Simulation summary

Task: estimate the r2SCAN result for Au-197 Moessbauer spectrometry of BaMg10Au2 in Fmmm.
Answer: quadrupole splitting ΔE_Q of Au -0.87 mm/s, principal component of the electric field gradient at the gold site -7.97 ×10²¹ V/m² and Au quadrupolar asymmetry parameter η_Q 0.37

Task: estimate the r2SCAN result for the 193Ir Mössbauer spectrum of FeRh6Ir in Fm-3m.
Answer: quadrupole splitting ΔE_Q of Ir -0.11 mm/s

Task: estimate the r2SCAN result for Au-197 Moessbauer spectrometry of AuGeSe in Pca21.
Answer: quadrupole splitting ΔE_Q of Au -0.58 mm/s, principal component of the electric field gradient at the gold site -5.34 ×10²¹ V/m² and Au quadrupolar asymmetry parameter η_Q 0.41

Task: estimate the r2SCAN result for Au-197 Moessbauer spectrometry of Ti2AuC in Cmcm.
Answer: quadrupole splitting ΔE_Q of Au 2.00 mm/s, principal component of the electric field gradient at the gold site 18.9 ×10²¹ V/m² and Au quadrupolar asymmetry parameter η_Q 0.02

Q: What does r2SCAN give for Au-197 Moessbauer spectrometry of Pd6AuSn in C2/m?
A: The quadrupole splitting ΔE_Q of Au is -0.06 mm/s, the principal component of the electric field gradient at the gold site is -0.53 ×10²¹ V/m² and the Au quadrupolar asymmetry parameter η_Q is 0.56.

Task: estimate the r2SCAN result for the 197Au Mössbauer spectrum of Ba4Pd3Au in Pmm2.
Answer: quadrupole splitting ΔE_Q of Au 2.15 mm/s, principal component of the electric field gradient at the gold site 20.0 ×10²¹ V/m² and Au quadrupolar asymmetry parameter η_Q 0.29

Task: estimate the r2SCAN result for Au-197 Moessbauer spectrometry of Y2AuGe3 in Fmmm.
Answer: quadrupole splitting ΔE_Q of Au 0.19 mm/s, principal component of the electric field gradient at the gold site 1.74 ×10²¹ V/m² and Au quadrupolar asymmetry parameter η_Q 0.15

Q: What does r2SCAN give for Ir-193 Moessbauer spectrometry of Zr2IrZn16 in R3m?
A: The quadrupole splitting ΔE_Q of Ir is -0.77 mm/s, the principal component of the electric field gradient at the iridium site is -4.97 ×10²¹ V/m² and the Ir quadrupolar asymmetry parameter η_Q is 0.00.

Task: estimate the r2SCAN result for Au-197 Moessbauer spectrometry of MoPd6Au in P4/mmm.
Answer: quadrupole splitting ΔE_Q of Au 0.57 mm/s, principal component of the electric field gradient at the gold site 5.40 ×10²¹ V/m² and Au quadrupolar asymmetry parameter η_Q 0.00

Task: estimate the r2SCAN result for Ir-193 Moessbauer spectrometry of Ta2Ir2AlSb in I-42d.
Answer: quadrupole splitting ΔE_Q of Ir -2.82 mm/s, principal component of the electric field gradient at the iridium site -16.5 ×10²¹ V/m² and Ir quadrupolar asymmetry parameter η_Q 0.82

Task: estimate the r2SCAN result for Au-197 Moessbauer spectrometry of MnAuAl in P63/mmc.
Answer: quadrupole splitting ΔE_Q of Au 2.11 mm/s, principal component of the electric field gradient at the gold site 19.8 ×10²¹ V/m² and Au quadrupolar asymmetry parameter η_Q 0.18

Task: estimate the r2SCAN result for Ir-193 Moessbauer spectrometry of LaIrAl in Pnma.
Answer: quadrupole splitting ΔE_Q of Ir 4.78 mm/s, principal component of the electric field gradient at the iridium site 29.7 ×10²¹ V/m² and Ir quadrupolar asymmetry parameter η_Q 0.51

Task: estimate the r2SCAN result for Ir-193 Moessbauer spectrometry of Ca2Ir2P in C2/c.
Answer: quadrupole splitting ΔE_Q of Ir -6.55 mm/s, principal component of the electric field gradient at the iridium site -37.8 ×10²¹ V/m² and Ir quadrupolar asymmetry parameter η_Q 0.89

Q: What does r2SCAN give for Au-197 Moessbauer spectrometry of CaAg2Au2 in I4/mmm?
A: The quadrupole splitting ΔE_Q of Au is -3.38 mm/s, the principal component of the electric field gradient at the gold site is -31.8 ×10²¹ V/m² and the Au quadrupolar asymmetry parameter η_Q is 0.00.

Q: What does r2SCAN give for Ir-193 Moessbauer spectrometry of Pr5Ir4Sn10 in P4/mbm?
A: The quadrupole splitting ΔE_Q of Ir is 1.41 mm/s, the principal component of the electric field gradient at the iridium site is 8.49 ×10²¹ V/m² and the Ir quadrupolar asymmetry parameter η_Q is 0.71.

Q: What does r2SCAN give for the 193Ir Mössbauer spectrum of Mg3IrPd2In3 in P-62m?
A: The quadrupole splitting ΔE_Q of Ir is 2.25 mm/s, the principal component of the electric field gradient at the iridium site is 14.6 ×10²¹ V/m² and the Ir quadrupolar asymmetry parameter η_Q is 0.00.

Task: estimate the r2SCAN result for Au-197 Moessbauer spectrometry of Sr2CaAu6 in P6/mmm.
Answer: quadrupole splitting ΔE_Q of Au 2.76 mm/s, principal component of the electric field gradient at the gold site 26.0 ×10²¹ V/m² and Au quadrupolar asymmetry parameter η_Q 0.14

Q: What does r2SCAN give for Au-197 Moessbauer spectrometry of Sr5RhAu2 in C2/c?
A: The quadrupole splitting ΔE_Q of Au is -0.88 mm/s, the principal component of the electric field gradient at the gold site is -7.82 ×10²¹ V/m² and the Au quadrupolar asymmetry parameter η_Q is 0.60.

Q: What does r2SCAN+rVV10 give for Au-197 Moessbauer spectrometry of FrRbAu4P2 in I-4m2?
A: The quadrupole splitting ΔE_Q of Au is -6.69 mm/s, the principal component of the electric field gradient at the gold site is -61.4 ×10²¹ V/m² and the Au quadrupolar asymmetry parameter η_Q is 0.41.

Task: estimate the r2SCAN result for Ir-193 Moessbauer spectrometry of Na3Sc2IrO6 in C2/m.
Answer: quadrupole splitting ΔE_Q of Ir -0.92 mm/s, principal component of the electric field gradient at the iridium site -5.96 ×10²¹ V/m² and Ir quadrupolar asymmetry parameter η_Q 0.04

Q: What does r2SCAN give for Au-197 Moessbauer spectrometry of PbLuAuS3 in Cmcm?
A: The quadrupole splitting ΔE_Q of Au is -5.22 mm/s, the principal component of the electric field gradient at the gold site is -49.2 ×10²¹ V/m² and the Au quadrupolar asymmetry parameter η_Q is 0.02.

Q: What does r2SCAN give for Ir-193 Moessbauer spectrometry of Ti3NiIr2ZnAl2 in Amm2?
A: The quadrupole splitting ΔE_Q of Ir is 2.76 mm/s, the principal component of the electric field gradient at the iridium site is 17.8 ×10²¹ V/m² and the Ir quadrupolar asymmetry parameter η_Q is 0.17.

Q: What does r2SCAN give for Ir-193 Moessbauer spectrometry of ScIr2Ga2 in P4/mbm?
A: The quadrupole splitting ΔE_Q of Ir is -2.86 mm/s, the principal component of the electric field gradient at the iridium site is -18.4 ×10²¹ V/m² and the Ir quadrupolar asymmetry parameter η_Q is 0.24.

Q: What does r2SCAN give for the 197Au Mössbauer spectrum of Sr2Au4In2Al in I4/mmm?
A: The quadrupole splitting ΔE_Q of Au is -2.26 mm/s, the principal component of the electric field gradient at the gold site is -20.9 ×10²¹ V/m² and the Au quadrupolar asymmetry parameter η_Q is 0.33.